Simulation summary

[r²SCAN + SOC] ZnSiAsP in I2₁2₁2₁: undoped carriers of each sign (900 K) = 1.5e+16 per cm³
[r²SCAN] NaInSe₂ in R3̄m: nearest neighbours (In–Se) = 2.78 Å, nearest neighbours (Na–Se) = 3.01 Å
[r²SCAN + SOC] Ag₂MgSiSe₃S in Cm, valence-band holes: Seebeck coefficient at 600 K (doping 1e+18 per cm³) = 686 μV/K, Seebeck coefficient at 600 K (doping 1e+19 per cm³) = 488 μV/K, Seebeck coefficient at 600 K (doping 1e+20 per cm³) = 294 μV/K, Seebeck coefficient at 600 K (doping 1e+21 per cm³) = 124 μV/K
[r²SCAN+rVV10] antimony telluride (Sb₂Te₃) in P3̄m1, temp. 300 K: lattice thermal conductivity = 1.6 W/(m K), isotopically pure lattice thermal conductivity = 1.6 W/(m K), lattice thermal conductivity in 100 nm grains = 1.2 W/(m K), lattice thermal diffusivity = 1.3 mm²/s, isochoric heat capacity = 1.22 MJ/(m³ K), heat capacity weighted anharmonic linewidth percent of frequency = 3.5; vs experimental value: Sb2Te3 (R-3m): thermal conductivity = 0.04 W/(cm K) (300 K)